First-principles data

Within r2SCAN, Be$_{3}$ZnRbF$_{9}$ in #188 (at 300 K) is found to have a lattice thermal conductivity within one 100 nm grain (c) of 1.7 W/(m K).

Within PBEsol, rock-salt LiI is found to have a highest phonon at Γ with LO-TO splitting of 285 cm⁻¹ and a LO phonon at Γ of 285 cm⁻¹.

Within r2SCAN, AuCu$_{3}$ in #59 is found to have a field gradient Vzz (Au) of 2.07 ×10²¹ V/m², a field gradient's asymmetry (Au) of 0.07, a quadrupole coupling size (Au) of 27.4 MHz and a highest NQR line (Au) of 13.7 MHz.

UCe$_{2}$Na$_{2}$S$_{6}$ in #12 was studied in r2SCAN+rVV10, where its site moments (Ce) equals 0.98 μB and its site moments (U) equals 1.92 μB.